Computed values

| Formula | Case | Method | Remark | Result |
|---|---|---|---|---|
| cleavage of the Hf–O bond of the hafnium silicate cluster model HfF3-OSi(OH)3 by HF2⁻ in water | pathway with the entering group first bound to the metal, at 1 M etchant with 3 more explicit waters | PBE0-D3(BJ)/SMD//B3LYP-D4 | this method missed its lab check; includes the metal's uptake of water; the metal may hold too few waters; forms with a further bridge, which can be much lower, were left out | reactant-complex free energy at 25 °C, referenced to the free reactants -88.3 kJ mol⁻¹; Gibbs energy of activation Δ‡G for TS1 measured from the isolated reactants (formation of the Hf-F bond, 25 °C) -45.4 kJ mol⁻¹; Gibbs energy change at 25 °C from the separated reactants to the first intermediate (bond uncleaved, metal bearing a new group other than water) -105.2 kJ mol⁻¹; G(TS2) − G(separated reactants) for H transfer at 25 °C -96.6 kJ mol⁻¹; free energy of intermediate 2, with the bond unbroken and a new non-aqua ligand on the metal centre, relative to the isolated reactants at 25 °C -94.3 kJ mol⁻¹; Gibbs free energy of TS3 (Hf-O bond cleavage) relative to the separated reactants at 25 °C -56.1 kJ mol⁻¹ |
| gaseous Zn(NiPr2) | name: (diisopropylamido)zinc | ωB97M-V without VV10//ωB97X-D3(BJ) | not checked against measurements | static isotropic electronic polarizability α_iso 17.7 Å³ |
| low-density a-InGaZnO4 (ρ = 4.75 g/cm³) | In atom (neighbours O at 2.03, 2.04, 2.20 and 2.22 Å; nearest metal In at 3.27 Å; 2.3 Å from the defect) at an O vacancy (charge +2; the missing O was bonded to 3 In; nearest metals In at 2.2 Å, In at 2.3 Å, In at 2.6 Å, Ga at 3.3 Å and Zn at 3.7 Å) | LAK ΔSCF on r2SCAN geometries | not checked against measurements; a learned potential made the glass; includes a lasting rearrangement of the glass; without the cell's charged background, about 0.2 eV higher per unit of positive charge | core-electron binding energy shift ΔCEBE of In 3d from the In mean in the defect-free film 1.06 eV |
| the gas-phase reaction LaEt3 → LaHEt2 + C2H4 | - | transition-state theory on r2SCAN-D4//PBE0-D3(BJ) | not checked against measurements; the saddle lies below the separated products | log10 of the high-pressure-limit rate constant in s⁻¹ at 200 °C 3.8; log10 of the high-pressure-limit rate constant in s⁻¹ at 300 °C 5.5; log10 of the high-pressure-limit rate constant in s⁻¹ at 400 °C 6.8 |